Task: estimate the r2SCAN result for Hf6CrBi2 [P-62m].
Answer: 6p orbital population per Bi atom (occupied states) 3.6 and occupied Bi 6p band centre relative to EF -3.84 eV

Task: estimate the r2SCAN result for NbO₂F [Imma].
Answer: average Bader charge of Nb 2.98 e, average Bader charge of O -1.12 e and average Bader charge of F -0.73 e

Task: estimate the r²SCAN+rVV10 result for CsSnS3 [P-1].
Answer: stiffness matrix element C11 77.9 GPa, stiffness matrix element C12 10.4 GPa, stiffness matrix element C13 30.8 GPa, stiffness matrix element C22 15.7 GPa, stiffness matrix element C23 14.1 GPa and stiffness matrix element C33 47.8 GPa

Task: estimate the r2SCAN result for CaSc₃Ga₄ [P4/mmm].
Answer: E_form -0.56 eV atom⁻¹

Q: What does r²SCAN shifted to the HSE06 gap give for NaGaO₂ [R3̄m]?
A: The n(E ⊥ c) at 589 nm is 1.83 and the nc(589 nm) is 1.75.

Task: estimate the HSE06 result for Li₂CaCrO₄ [I4̄2m].
Answer: magnitude of the largest Cr magnetic moment within atomic spheres 1.56 μB

Task: estimate the r²SCAN+U result for FeSO₃ [Pnma].
Answer: 3d orbital population per Fe atom (occupied states) 6.2, occupied Fe 3d band center relative to the valence band maximum -3.36 eV, 3p orbital population per S atom (occupied states) 2.1, occupied S 3p band center relative to the valence band maximum -6.03 eV, 2p orbital population per O atom (occupied states) 5.0 and occupied O 2p band center relative to the valence band maximum -4.61 eV

Q: What does r2SCAN give for La₂Au₃Ga₆ [P6̄2m]?
A: The mean interband ε″ (800–2500 nm) is 39.

Q: What does r²SCAN+rVV10 give for Rb₃Ce₂PaSe₆ [C2/m]?
A: The cerium 5d density of states at the Fermi energy per eV per cerium atom is 0.52, the cerium 4f density of states at the Fermi energy per eV per cerium atom is 1.20, the protactinium 6d density of states at the Fermi energy per eV per protactinium atom is 0.52, the protactinium 5f density of states at the Fermi energy per eV per protactinium atom is 1.98 and the selenium 4p density of states at the Fermi energy per eV per selenium atom is 0.035.

Task: estimate the r2SCAN result for Sc4Zr2Sn3N3 [C2/c].
Answer: Drude plasma energy ħΩ_p 3.84 eV, root mean square (RMS) electron velocity on the Fermi surface 5.37 ×10⁵ m/s, product of resistivity and mean free path 19.7 ×10⁻¹⁶ Ω m², lowest plasma frequency ωp 2.32 eV, highest plasma frequency ωp in any direction 4.43 eV and electrical resistivity times electron mean free path (ρ·λ) for transport along the best axis 15.9 ×10⁻¹⁶ Ω m²

Task: estimate the r2SCAN result for Ca2MgGe2O7 [P-421m].
Answer: Mg NQCC (absolute value) 0.314 MHz, highest pure quadrupole resonance frequency of magnesium 0.094 MHz, zz component of the Ge electric-field-gradient tensor in its principal axis system 9.93 ×10²¹ V/m², asymmetry parameter η of the Ge EFG tensor 0.75, Ge NQCC (absolute value) 47.1 MHz and highest pure quadrupole resonance frequency of germanium 7.48 MHz

Task: estimate the r2SCAN result for Sr₂Au₄Ga₃Bi [P4̄m2].
Answer: calculated VBM–CBM gap 0.00 eV